## CrPt2Al4 in C2/m
PBEsol+DMFT results
largest persistent d-electron local moment in the paramagnet: 3.050 μ_B
instantaneous d-shell moment (maximum over sites): 3.353 μ_B

## AgBC4N4 in P-43m, Cr substituting for Ag, 1 in 4
PBEsol+DMFT results
largest persistent d-electron local moment in the paramagnet: 4.565 μ_B
instantaneous d-shell moment (maximum over sites): 4.615 μ_B

## Pd4Ni5 in I4/mmm, no. 139, (100) facet, 7.8 Å film
PBEsol+DMFT results
largest persistent d-electron local moment in the paramagnet: 0.820 μ_B
instantaneous d-shell moment (maximum over sites): 1.051 μ_B
quasiparticle mass enhancement factor m*/m_b: 3.475

## D019 Ti3In in P63/mmc, Zr substituting for In, 25% Zr
PBEsol+DMFT results
largest persistent d-electron local moment in the paramagnet: 0.220 μ_B
instantaneous d-shell moment (maximum over sites): 1.691 μ_B